Within r²SCAN, Zr10Pb3B16 in P3m1 is found to have an average volume per atom of 12.8 A^3/atom.
PtGaSe3 in P-3m1 was studied in the study of doping limits (r2SCAN+rVV10, against HSE06's band edges), where its CBM energy minus n-type Fermi-level pinning energy equals 0.28 eV.
Interstitial He in Y4Hf5N10 in Cm was studied in r²SCAN, where its interstitial helium binding energy equals -0.47 eV, its effective volume of one added helium atom equals 1.2 Å3 and its difference in total cell magnetic moment (with minus without one interstitial He atom) equals 0.00 μ_B.
Sr2La2Mg2TaSbO12 in P21 was studied in HSE06, where its volumetric mass density equals 6.53 g cm⁻³ and its formation energy ΔEcp relative to the most competing phases equals 0 meV per atom.